Calculated properties

When the ligand transfer F* + TiCl4 → Cl* + TiFCl3, which hands Cl to a top Al atom (originally bonded to 5 F) on α-AlF3(11-20) (1.39 nm² cell) is calculated with transition-state theory on RPBE//r2SCAN+rVV10 (remark: r2SCAN+rVV10 missed its lab check on barriers; a higher saddle may lie on the way; a ligand has nearly transferred in the adsorbed state; a lower path may exist; the products lie above the transition state), the log10 k (k in s⁻¹) at 150 °C, starting from the adsorbed state is 2.8, the log10 k (k in s⁻¹) at 250 °C, starting from the adsorbed state is 4.5 and the log10 k (k in s⁻¹) at 350 °C, starting from the adsorbed state is 5.6.
We ran r2SCAN meta-GGA on an O atom (of a hydroxyl; neighbours Zn at 1.95 Å (which has 4 O), Zn at 2.13 Å (4 O), In at 2.22 Å (6 O); H at 0.996 Å; 1.0 Å from the defect) at interstitial H (charge -1; as a hydroxyl; nearest metals Zn at 2.3 Å, Zn at 2.4 Å, In at 2.5 Å, Ga at 2.6 Å and Ga at 2.8 Å) in a-InGaZnO (In:Ga:Zn = 1:1:2) (remark: such values missed their lab check; a learned potential made the glass; it may ionize in a larger cell; metals trap two of the electrons, and in HSE06 such forms are almost never as stable as charge +1) and found that its ¹⁷O quadrupolar coupling constant C_Q is -4.38 MHz and its EFG tensor asymmetry is 0.52.
We ran RPBE//rev-vdW-DF2 on the reaction C2H2* → 2 CH* on Co/Si-terminated CoSi(100) and found that its forward activation barrier from the adsorbed reactant is 1.47 eV and its transition-state energy relative to the gas-phase reactant is 0.13 eV.
We ran r2SCAN+rVV10 on a free-standing HfO$_{2}$ slab (parent phase: tetragonal P42/nmc, orientation: (112), cation layers: 8) (clean surfaces, biaxial strain ε = -1.5%, indices of the 3.6 × 3.6 × 5.2 Å bulk cell) (remark: not checked against measurements) and found that its energy of the equally strained parent crystal relative to the unstrained bulk monoclinic (P21/c) phase is 143.6 meV per cation.
When Ga2O3 (C2/m) (β-gallia-type structure, axes b < c < a, β = 104°, in uniaxial strain normal to (100), lateral lattice held) is calculated with RPBE, the true stress at 8.2% tensile strain is 8.64 GPa.
When the gas-phase reaction SiH(CH3)3 → Si(CH3)2 + CH4 is calculated with PBE0-D3(BJ) (remark: the same calculation in ωB97M-V missed its lab check on main-group barriers), the enthalpy barrier at 298 K for one step is 304.3 kJ/mol and the one-step entropy of activation (298 K, 1 bar) is 13 J/(mol K).
We ran r2SCAN meta-GGA on Ni at the (11-22)[1-100] symmetric tilt grain boundary in hcp Ru (most stable site, one solute atom per 0.95 nm²) and found that its shortest Ni-Ru distance from the solute is 2.50 Å, its Q$_{Bader}$(Ni solute) is 0.01 e and its volume of the Voronoi polyhedron around the Ni solute is 13.5 Å³.
We ran ωB97M-V without VV10//ωB97X-D3(BJ) on gaseous ScOBr (name: bromooxoscandium) and found that its μ is 5.63 D.
When SiMe3Cl adsorbed on hydroxylated anatase TiO2(001), with 4.7 terminal OH per nm² (coverage 0.78 per nm², intact) is calculated with RPA+rSE@PBEsol//r2SCAN+rVV10 (remark: not checked against measurements; the real surface's reconstruction is left out), the E$_{ads}$ (negative for stable adsorption) is -0.62 eV.
We ran r2SCAN+rVV10 on a single Ru atom adsorbed on a pseudomorphic Cu bilayer on Ir(111) (remark: the added element's arrangement is assumed) and found that its hcp-hollow energy minus fcc-hollow energy is -0.253 eV.
We ran r2SCAN meta-GGA on a Ga atom (with a share of the trapped electrons; neighbours O at 1.89, 1.91 and 1.95 Å; nearest metal Ga at 2.48 Å; 3.94 Å from the defect) at interstitial H (charge -1; as a hydroxyl; nearest metals Ga at 2.3 Å, Zn at 2.4 Å, Ga at 2.5 Å, Ga at 2.6 Å and Ga at 2.7 Å) in amorphous ternary oxide containing gallium and zinc in a mole ratio of 5 to 1 (remark: a learned potential made the glass; metals trap two of the electrons, and in HSE06 such forms are almost never as stable as charge +1; includes a lasting rearrangement of the glass) and found that its Δn$_{s}$ in the atomic sphere relative to the same atom without the defect is 0.12.
When a tin dopant on a silicon site in beta-Si$_{3}$N$_{4}$ (charge 0, atom: Si with 4 N at 1.69 to 1.74 Å, 3.1 Å from the defect) is calculated with HSE06 ΔSCF on r2SCAN geometries (remark: such values missed their lab check; the frozen core may make Si's shifts 10 to 20% too large), the binding-energy shift of the Si 2p photoemission peak from its position in the defect-free material is -0.17 eV.
We ran unimolecular rate theory on r2SCAN-D4//PBE0-D3(BJ) on gaseous cyclo[C(C(CH2)(CH3))CHCHC(CH3)CHCH] (10 Pa diluted in 100 Pa N$_{2}$) (remark: the same calculation in ωB97M-V missed its lab check on main-group rates; faster routes may be missing) and found that its log k upper limit (base 10, k in s⁻¹) for total one-step unimolecular decomposition at 100 °C is -31.6, its log k upper limit (base 10, k in s⁻¹) for total one-step unimolecular decomposition at 200 °C is -21.4, its log k upper limit (base 10, k in s⁻¹) for total one-step unimolecular decomposition at 300 °C is -14.7, its log k upper limit (base 10, k in s⁻¹) for total one-step unimolecular decomposition at 400 °C is -10.0 and its conservative (lower-bound) decomposition temperature, total one-step unimolecular rate of 0.01 s⁻¹ is 680 °C.
When gaseous B(SH)2 (name: bis(sulfanyl)boron) is calculated with PBE0-D3(BJ)//ωB97X-D3(BJ) (remark: not checked against measurements), the vertical ionization energy is 8.17 eV, the adiabatic IP is 7.05 eV, the VEA is 0.43 eV, the adiabatic electron affinity (EA_a) is 1.02 eV and the anion vertical electron detachment energy (VEDE) is 1.47 eV.
We ran r2SCAN + T-matrix and Boltzmann transport on a phosphorus dopant on a gallium site in ZnInGaO$_{4}$ (R3m) (ordered structure, charge state +2, phonon-carrier scattering neglected, defect concentration 1×10²⁰ cm⁻³, directionally averaged) (remark: this method missed its lab check on dopants that give free carriers; the defect's scattering is probably a little low; the real, disordered material conducts heat much less well) and found that its phonon thermal conductivity at 300 K with defect-induced force-constant changes but no mass difference is 21.0 W/m·K.
We ran HSE06 hybrid DFT on a tantalum dopant on a silicon site in zinc blende Si$_{0.5}$Ge$_{0.5}$ (chemically ordered alloy, most stable configuration at every charge state) (remark: a charge isn't stable at this strain; not checked against measurements) and found that its defect level E(+1/0) − E$_{v}$, hydrostatic strain with ΔV/V₀ = +1.5% is -0.017 eV and its (+1/0) transition level above the valence band maximum under +2% biaxial (001) in-plane strain, for the lowest-energy orientation is -0.226 eV.
When the gas-phase dissociation SiHMe3 → SiHMe2 + CH3 is calculated with PBE0-D3(BJ)//ωB97X-D3(BJ) (remark: not checked against measurements), the BDE at 0 K is 3.74 eV.
We ran ωB97M-V//ωB97X-D3(BJ) on the gas-phase reaction HfCpCl3 + HOSiH2OSiH2OH → Hf(OSiH2OSiH2OH)Cl3 + CpH (path: direct proton transfer from the second OH; second reactant: a molecular model of a pair of neighbouring silanols; surface modeled: silica) (remark: not checked against measurements) and found that its enthalpy of the singlet transition state for step 1 of 2 relative to the separated reactants at 298 K is 22.3 kJ/mol.
When the gas-phase reaction NI3 → NI2 + I is calculated with a collision-limit estimate on PBE0-D3(BJ) (remark: not checked against measurements), the upper-limit estimate of log10(k$_{∞}$ / s⁻¹) at T = 200 °C is 7.4, the upper-limit estimate of log10(k$_{∞}$ / s⁻¹) at T = 300 °C is 9.0 and the upper-limit estimate of log10(k$_{∞}$ / s⁻¹) at T = 400 °C is 10.2.
We ran r2SCAN meta-GGA on an O atom (bonded to 2 In, 1 Ga and 1 Zn; to 2 In and 1 Zn without the defect; 3.57 Å from the defect) at interstitial H (charge +1; as a hydroxyl; nearest metals In at 2.6 Å, In at 2.8 Å, Ga at 2.8 Å, In at 2.9 Å and Ga at 3.1 Å) in a-InGaZnO (In:Ga:Zn = 2:1:1) (remark: not checked against measurements; a learned potential made the glass; without the cell's charged background, about 0.2 eV higher per unit of positive charge; with the core hole its sign may differ) and found that its O 1s binding energy shift in the initial-state approximation, relative to the O mean in the pristine film is 0.04 eV and its O 1s binding energy shift in the initial-state approximation, relative to the same atom without the defect is 0.51 eV.
When AsH$_{3}$ on a Si(100)-(2×1) slab whose dimer atoms each carry one Cl (undissociated, 0.85 molecules/nm²) is calculated with r2SCAN+rVV10, the smallest interatomic distance between non-bonded adsorbate As and surface Cl atoms is 3.62 Å and the largest-magnitude change in As-H bond length on adsorption (signed) is -0.001 Å.
We ran r2SCAN+rVV10 on wurtzite-structure AlN containing 4.17 at.% magnesium and 4.17 at.% hafnium relative to total cations (zero external stress, random alloy modelled by one Al$_{44}$Mg$_{2}$Hf$_{2}$N$_{48}$ SQS) (remark: this method missed its lab check) and found that its squared thickness-mode coupling factor k_t² is 8.9 %.
When Al on Si's site next to Ge on Si's site in alpha-quartz SiO2 (P3221) (charge -1, atom: Al with 4 O at 1.73 to 1.74 Å, part of the defect) is calculated with r2SCAN ΔSCF (remark: such values missed their lab check, which had only other elements), the Al 2p BE shift referenced to the aluminum-on-silicon defect with charge -1 is 0.01 eV, the initial-state contribution to the Al 2p core-level shift relative to substitutional Al on the Si site in charge state -1 is 0.06 eV and the final-state relaxation contribution to the Al 2p BE shift (reference: Al on the Si sublattice at charge -1) is -0.05 eV.
When a Zn atom (neighbours O at 1.90, 1.92, 1.94 and 2.02 Å; nearest metal Zn at 3.04 Å; 2.38 Å from the defect) at an O vacancy (charge +1; the missing O was bonded to 1 Ga and 3 Zn; nearest metals Zn at 1.8 Å, Ga at 1.8 Å, Zn at 2.4 Å, Zn at 2.7 Å and Zn at 3.3 Å) in amorphous In-Ga-Zn oxide (In:Ga:Zn = 1:3:6) is calculated with LAK on r2SCAN geometries (remark: a learned potential made the glass; this form is never the stable one in HSE06), the site-projected s spin magnetisation (PAW sphere) is -0.002 electrons, the p contribution to the atom's net spin in its projector augmented-wave (PAW) sphere is -0.002 electrons and the d spin density integrated over the atom's PAW sphere is 0.008 electrons.